Task: estimate the scalar-relativistic MP2 result for an isolated pair of neutral Sc and Ta atoms (lowest electronic state found, relative to the separate atoms) (remark: not checked against measurements; lacks spin-orbit coupling, which matters here; less sure, as one determinant describes the pair poorly; far from CCSD(T), as second order isn't enough).
Answer: E_int at R = 2 Å -2.357 eV

Q: What does scalar-relativistic MP2 give for a pair of neutral P and Ta atoms in vacuum (lowest electronic state found, relative to the separate atoms) (remark: not checked against measurements)?
A: The E_int at R = 0.45 Å is 2137.8 eV, the E_int at R = 0.5 Å is 1536.2 eV, the E_int at R = 0.6 Å is 834.8 eV, the E_int at R = 0.7 Å is 490.1 eV and the E_int at R = 0.8 Å is 303.4 eV.

Q: What does scalar-relativistic ωB97M-V give for a pair of neutral Ca and Fe atoms in vacuum (lowest electronic state found, relative to the separate atoms) (remark: not checked against measurements)?
A: The E_int at R = 0.2 Å is 9805.2 eV, the E_int at R = 0.25 Å is 6096.6 eV, the E_int at R = 0.3 Å is 3930.2 eV, the E_int at R = 0.35 Å is 2629.5 eV, the E_int at R = 0.4 Å is 1833.3 eV and the E_int at R = 0.45 Å is 1329.7 eV.

Task: estimate the scalar-relativistic Hartree-Fock result for a pair of neutral Cr and Tc atoms in vacuum (lowest electronic state found, relative to the separate atoms) (remark: not checked against measurements).
Answer: E_int at R = 0.25 Å 10548.2 eV, E_int at R = 0.3 Å 6938.2 eV, E_int at R = 0.35 Å 4632.0 eV, E_int at R = 0.4 Å 3231.3 eV, E_int at R = 0.45 Å 2320.6 eV and E_int at R = 0.5 Å 1700.4 eV